r2SCAN+D3(BJ) gives Al substituting for Sn (site 4 of 4) in Sn4S6SeTe (P3m1) (1 in 16) (remark: doubtful) a ΔE_sub of -0.86 eV.

DFT-r2SCAN gives a neutral iridium interstitial (Ir_i) in IrAsTe (P21/c, #14) (24-atom cell, chemical potentials of the pure elements) a formation energy of 3.44 eV.

DFT-HSE06 predicts that a slab model of the (100) surface of iridium monoboride (roughly 8 Å in thickness, outermost Ir sites occupied by Rh) has a theoretical electronic band gap of 0.00 eV.

DFT-r2SCAN predicts that a neutral Sn interstitial in Sn2GeSi9 (P1) (24-atom cell) has a max. displacement of host atoms of 2.457 Å.

HISS predicts that tantalum on the strontium site (Ta_Sr) (17-fold site) in Sr3Zn11 intermetallic (Immm, #71) (16.7% Ta doping) has a density of states within about 0.4 eV of the Fermi energy of 0.302 states/eV per atom.

DFT-r2SCAN gives TiRh6Au2 intermetallic (Immm, #71) a density of states within about 0.4 eV of the Fermi energy of 1.064 states/eV per atom.

DFT (LDA) gives a free-standing 2D crystal of Pb2SrO2Cl2 (C2/m, #12) (3-layer slab) an IP of 6.22 eV.

HSEsol predicts that the (100) facet of Hg4CdSe2Te3 (I-4m2, #119) (9.0 Å thick) has a theoretical electronic band gap of 1.20 eV.